Simulation summary

Calculations on tetragonal Ti2Nb2WRu3 in P4mm, tetragonal (P4mm atomic arrangement with 33% mixed pairs) with MACE-MPA-0 (machine-learned potential) yield an energy difference ΔE with respect to the P4mm arrangement having 17% dissimilar-atom pairs of -19.75 meV atom⁻¹.